We ran r2SCAN+rVV10 on the reaction SiH3(g) + H* → SiH4(g) (abstraction by a radical) at a surface Si atom that is rebonded to a step on hydrogen-covered silicon (001)-2×1 surface containing rebonded SB steps (4.73 nm² supercell) and found that its R(Si-H) in the transition-state geometry, new bond is 2.11 Å, its d(Si–H) at the TS (bond cleaved) is 1.56 Å and its minimum possible magnitude of the imaginary frequency at the saddle point is 337 cm-1.